compound  space group  case  method  remark  result
GaAlInP$_{3}$  Cm, monoclinic  -  PET-OMAD-S (machine-learned potential)  -  formation energy -0.23 eV per atom
AlCoTaLi  F$\bar{4}$3m, cubic  -  HSE  -  calculated smallest direct gap 1.889 eV; hole mass (harmonic mean over directions) 0.423 m_e
A15 Ta3Si  Pm-3n  -  MS1  -  density of states within about 0.4 eV of the Fermi level 0.899 states/eV per atom
CdK$_{2}$GeSe$_{4}$  I$\bar{4}$, tetragonal  (1 0 0) surface, 7.5 Å thick  HSE  -  calculated smallest direct gap 2.456 eV
LiFrPo  P4/nmm, tetragonal  (1 0 0) surface, 10.3 Å thick  r²SCAN  -  electron affinity 2.00 eV
AlIn2As3  Cmc21  -  GGA-PBEsol  -  electron effective mass 0.03 electron masses
Al$_{4}$InIrNd  P4/mmm, tetragonal  -  GGA-PBEsol  -  density of states within about 0.4 eV of the Fermi level 0.994 states/eV per atom; spin polarisation near the Fermi level 70.73 %; largest spin moment on one atom 2.990 μB
ZnRh$_{3}$W$_{2}$  P4/mmm, tetragonal  -  HSE  -  calculated band gap 0.00 eV
CsCuSe  Cmcm  (100) surface, 5.4 Å film  r²SCAN+rVV10+SOC  doubtful: it includes the strain energy of another functional's geometry  surface energy 0.28 J/m²
Ni$_{6}$Fe  I4/mmm, tetragonal  -  EAM (force field)  -  lowest optical phonon at the zone centre (negative if imaginary) 104.0 cm⁻¹
Q-phase NbNaO$_{3}$  -  neutral vacant O site (Va$_\text{O}$) (site 1 of 4), 40-atom supercell, elemental reference states  r²SCAN  doubtful: a label or description may not fit the structure that was computed  formation energy 5.85 eV
Sn$_{2}$VNb$_{4}$  R$\bar{3}$m, rhombohedral  -  HSE  doubtful: it includes the strain energy of another functional's geometry  formation energy -0.21 eV per atom
ZnSi$_{2}$O$_{5}$  Cmcm, orthorhombic  (0 0 1) surface, 4.9 Å thick  LDA  -  electron affinity 4.81 eV
Al$_{4}$PtSi  P4/mmm, tetragonal  neutral vacant Si site (Va$_\text{Si}$), periodic cell with 24 atoms  r²SCAN  -  mean outward shift of the defect site's first shell of neighbours -0.096 Å; largest shift of a host atom 0.099 Å
TaSr$_{2}$N$_{3}$  C2/c, monoclinic  (0 0 1) surface, 18.7 Å thick  r²SCAN  -  electron affinity 1.87 eV
AuBa$_{3}$  Cmcm, orthorhombic  -  MS-B86bl  -  density of states within about 0.4 eV of the Fermi level 1.225 states/eV per atom
chalcopyrite ZnSiAs$_{2}$  -  -  GGA-PBEsol  -  shear modulus (Hill average) 44.20 GPa; Young's modulus (Hill average) 110.9 GPa; elastic constant C11 116.3 GPa; elastic constant C12 53.48 GPa; elastic constant C13 56.04 GPa; elastic constant C33 113.4 GPa
Ag2TeS  Cmc21  (110) surface, 4.1 Å film  HSE  doubtful: it includes the strain energy of another functional's geometry  surface energy 0.13 J/m²
Al$_{6}$Ge$_{5}$  R$\bar{3}$c, rhombohedral  Co substitutional on Al (Co$_\text{Al}$), on 1 of 24 sublattice sites  MACE-MPA-0 (machine-learned potential)  -  substitution energy 0.17 eV
Ag$_{2}$Ca$_{3}$  P4/mbm, tetragonal  -  r²SCAN  -  lattice constant a 8.102 Å; lattice constant c 4.389 Å; density 3.873 g/cm³; mean distance to the nearest neighbour 3.085 Å; shortest distance between two atoms 2.878 Å
SnGe$_{2}$SiSeS$_{7}$  P1, triclinic  -  WC  doubtful: it includes the strain energy of another functional's geometry  formation energy -0.38 eV per atom
HfPd14Ag  P4/mmm  neutral Pd vacancy (site 3 of 5), 32-atom cell  GGA-PBEsol  -  density of states within about 0.4 eV of the Fermi level 1.151 states/eV per atom
VMgO$_{3}$  Cmcm, orthorhombic  Bi substitutional on vanadium (Bi$_\text{V}$), on 1 of 8 sublattice sites  HSE  doubtful: it includes the strain energy of another functional's geometry  substitution energy 6.43 eV
Ba$_{2}$As  -  film, in (100) orientation,, thickness of about 10 Å, with substitution of the outermost Ba by Ca  HSE  -  calculated band gap 0.00 eV
Cs2KRhCl6  Fm-3m  -  r²SCAN  -  calculated band gap 2.06 eV
ScZr5Zn4  P4/mmm  (110) surface, 4.6 Å film  GGA-PBEsol  -  surface energy 1.73 J/m²
orthorhombic perovskite TiBaO$_{3}$  -  Ir substitutional on Ti (Ir$_\text{Ti}$), on 1 of 6 sublattice sites  r²SCAN  -  net spin moment of the cell 1 μB; largest spin moment on one atom 0.489 μB
ScNiF5  C2/c  -  HSE  not the ground state  calculated widest gap near the Fermi level 6.057 eV; calculated gap between filled and empty levels 6.057 eV; largest spin moment on one atom 1.801 μB
BiCa$_{8}$Sb$_{5}$  I$\bar{4}$, tetragonal  In substitutional on Sb (In$_\text{Sb}$) (site 1 of 2), on 1 of 10 sublattice sites  HSE  -  density of states within about 0.4 eV of the Fermi level 0.143 states/eV per atom
ferruccite (NaBF$_{4}$)  -  (1 0 0) surface, 3.4 Å thick  LDA  -  electron affinity 1.85 eV
Hf$_{4}$S$_{4}$Se$_{3}$Te  P3m1, trigonal  As substitutional on S (As$_\text{S}$) (site 1 of 4), on 1 of 12 sublattice sites  rVV10  -  substitution energy 2.47 eV
ZrTbSb  I4/mmm, tetragonal  -  GGA-PBEsol  -  volume 24.6 Å³ per atom